Relaxed structures from a DFT study of Sn on B's site in BAs (F-43m)

They can include metastable forms and reference structures, such as a clean host or a free molecule. Learned potentials proposed many of the starting structures, and made any amorphous part.

A periodic cell (As128B127Sn, net moment 1 μB), relaxed in r2SCAN:
256
Lattice="-9.5691 9.5691 9.5691 9.5691 -9.5691 9.5691 9.5691 9.5691 -9.5691" pbc="T T T"
B 9.568 9.567 -9.569
As 8.375 8.372 -8.369
B 9.568 7.177 -7.176
B 7.176 9.567 -7.177
As 8.375 5.982 -5.984
As 5.98 8.372 -5.982
As 10.761 8.372 -5.984
As 8.37 10.76 -5.978
B 4.786 4.787 -4.787
B 9.568 4.787 -4.784
B 7.184 7.177 -4.793
B 11.952 7.176 -4.793
B 9.568 9.567 -4.784
B 7.17 11.948 -4.779
As 8.373 3.594 -3.585
As 13.16 3.597 -3.584
As 5.995 5.983 -3.603
As 10.763 5.982 -3.589
As 8.373 8.372 -3.589
As 5.976 10.756 -3.584
B 4.784 2.392 -2.392
B 9.565 2.421 -2.363
B 14.353 2.393 -2.391
B 7.179 4.787 -2.394
B 11.958 4.788 -2.389
B 4.812 7.18 -2.42
B 9.568 7.177 -2.392
B 7.178 9.566 -2.39
B 4.783 11.961 -2.391
B 2.388 14.357 -2.39
As 8.373 1.199 -1.19
As 13.16 1.2 -1.187
As 5.988 3.585 -1.199
As 10.762 3.604 -1.18
As 3.634 5.977 -1.242
As 8.373 5.982 -1.195
As 13.151 5.982 -1.198
As 5.985 8.372 -1.198
As 10.763 8.371 -1.195
As 8.374 10.75 -1.18
As 3.586 10.764 -1.195
As 5.976 13.154 -1.187
As 3.572 15.552 -1.18
As 1.193 17.941 -1.195
B 2.457 7.179 -0.066
B 4.786 -0.003 0.003
B 9.568 0 0.003
B 14.355 -0.003 0.004
B 2.397 2.379 -0.005
B 7.179 2.39 0.003
B 11.958 2.395 0.004
B 16.743 2.387 -0.002
B 4.797 4.779 -0.005
B 9.567 4.793 0.009
B 14.347 4.783 -0.002
B 7.178 7.177 0.001
B 11.958 7.177 0.001
B 4.789 9.571 -0.002
B 9.569 9.561 0.009
B 2.393 11.967 -0.002
B -0.001 14.356 0
B 2.383 16.747 0.009
As 1.417 5.759 0.975
As 3.586 -1.197 1.198
As 8.375 -1.2 1.198
As 13.155 -1.198 1.198
As 1.197 1.191 1.195
As 5.995 1.181 1.198
As 10.763 1.195 1.198
As 15.546 1.19 1.198
As 3.634 3.542 1.193
As 8.373 3.589 1.198
As 13.151 3.586 1.198
As 5.985 5.979 1.195
As 10.763 5.984 1.2
As 3.598 8.375 1.194
As 8.373 8.37 1.2
As 1.197 10.776 1.194
As 5.986 10.768 1.198
As 3.59 13.163 1.198
As 1.192 15.551 1.2
B 4.783 -2.392 2.393
B 9.568 -2.392 2.393
B 14.353 -2.392 2.393
B 2.391 -0.002 2.393
B 7.184 -0.008 2.393
B 11.952 -0.008 2.392
B -0.001 2.384 2.393
B 4.812 2.364 2.396
B 9.568 2.392 2.393
B 14.324 2.364 2.39
B 2.457 4.718 2.395
B 7.178 4.785 2.393
B 11.958 4.785 2.392
Sn -0.001 7.177 2.392
B 4.792 7.177 2.393
B 9.568 7.177 2.393
B 2.457 9.635 2.391
B 7.178 9.569 2.392
B -0.001 11.97 2.393
B 4.812 11.99 2.39
B -2.393 14.356 2.393
B 2.391 14.356 2.392
As 3.586 -3.587 3.587
As 8.375 -3.585 3.588
As 13.156 -3.587 3.588
As 5.981 -1.198 3.588
As 10.761 -1.2 3.588
As 3.59 1.19 3.588
As 8.373 1.195 3.588
As 13.141 1.181 3.587
As 15.502 3.542 3.593
As 1.197 3.578 3.591
As 5.985 3.586 3.588
As 10.763 3.589 3.587
As 3.598 5.978 3.591
As 8.373 5.984 3.585
As 13.151 5.979 3.591
As 5.985 8.375 3.591
As 10.763 8.37 3.585
As -1.199 10.776 3.591
As 3.634 10.812 3.593
As 1.197 13.163 3.591
As -1.418 5.76 3.81
As 1.416 8.594 3.81
B 4.786 -4.781 4.782
B 9.568 -4.784 4.783
B 7.176 -2.393 4.783
B 11.96 -2.392 4.783
B 4.781 -0.003 4.782
B 9.568 0 4.783
B 14.35 -0.003 4.782
B 2.393 2.387 4.787
B 7.178 2.395 4.782
B 11.957 2.39 4.782
B 4.789 4.782 4.787
B 9.569 4.793 4.777
B 14.339 4.779 4.791
B 7.178 7.177 4.785
B 11.958 7.177 4.785
B 4.797 9.575 4.791
B 9.567 9.561 4.777
B -2.396 11.967 4.787
B 2.397 11.975 4.791
B 0.001 4.718 4.851
B -2.459 7.179 4.851
B 2.457 7.175 4.851
B -0.003 9.635 4.851
As 5.977 -3.587 5.975
As 10.766 -3.59 5.976
As 3.572 -1.198 5.966
As 8.37 -1.194 5.976
As 13.159 -1.197 5.975
As 1.194 1.19 5.984
As 5.976 1.2 5.972
As 10.763 1.199 5.975
As -1.201 3.542 6.027
As 3.586 3.589 5.98
As 8.374 3.604 5.966
As 13.148 3.585 5.985
As -3.636 5.977 6.028
As 1.197 5.978 5.992
As 5.985 5.982 5.984
As 10.763 5.982 5.98
As -1.199 8.375 5.992
As 3.634 8.377 6.028
As 8.373 8.371 5.98
As -3.589 10.764 5.98
As 1.199 10.812 6.028
As 5.988 10.769 5.985
B 4.755 -2.395 7.149
B 9.571 2.421 7.149
B 7.174 -4.787 7.172
B 11.966 -4.79 7.164
B 9.568 -2.392 7.169
B 2.388 -0.003 7.175
B 7.17 0.006 7.164
B 11.963 0.002 7.172
B 0.002 2.364 7.206
B 4.783 2.393 7.177
B -2.399 4.779 7.191
B 2.393 4.782 7.183
B 7.178 4.788 7.175
B -4.814 7.18 7.206
B -0.001 7.177 7.185
B 4.812 7.174 7.206
B 9.568 7.177 7.177
B -2.396 9.571 7.183
B 2.397 9.575 7.191
B 7.179 9.566 7.18
As 10.768 -6.027 8.327
As 5.933 -1.192 8.327
As 8.368 1.243 8.327
As 5.98 -5.98 8.374
As 8.37 -3.591 8.363
As 10.766 -1.194 8.363
As 3.578 1.2 8.37
As 1.194 3.586 8.379
As 5.976 3.597 8.37
As 10.763 3.594 8.371
As -1.199 5.979 8.379
As 3.59 5.982 8.379
As 8.373 5.982 8.374
As -3.592 8.372 8.379
As 1.197 8.375 8.379
As 5.995 8.371 8.389
As -5.978 10.756 8.37
As 8.373 10.759 8.371
B 9.566 -4.851 9.503
B 7.11 -2.394 9.503
B 9.57 0.066 9.503
B 4.77 0.006 9.564
B -2.391 2.39 9.573
B 2.388 2.395 9.572
B 7.17 2.406 9.564
B -4.788 4.787 9.573
B -0.001 4.785 9.572
B 4.781 4.788 9.572
B -2.393 7.177 9.572
B 2.391 7.176 9.572
B 7.184 7.176 9.578
As 8.151 -0.975 10.545
As 8.37 -5.991 10.763
As 5.969 -3.591 10.764
As 3.582 -1.194 10.764
As 1.194 1.195 10.767
As 5.933 1.243 10.762
As -1.196 3.589 10.767
As 3.572 3.604 10.767
As 8.37 3.594 10.764
As -3.589 5.982 10.767
As 1.192 5.984 10.767
As 5.98 5.982 10.767
B 7.11 -4.851 11.96
B 4.775 -2.392 11.962
B 2.389 0 11.962
B 7.11 0.066 11.964
B -0.001 2.392 11.962
B 4.755 2.421 11.965
B -2.385 4.793 11.961
B 2.383 4.793 11.962
As 5.969 -1.194 13.16
As -1.196 1.195 13.156
As 3.581 1.199 13.157
As -3.574 3.604 13.156
As 1.193 3.589 13.157
As 5.977 3.594 13.157
B 4.778 0.002 14.356
B -2.39 2.395 14.351
B 2.388 2.39 14.351
As 1.193 1.181 15.535
As -1.196 3.586 15.544
As 3.591 3.585 15.542
As 3.581 -1.197 15.553
B 2.388 -0.003 16.744
B -0.004 2.364 16.718
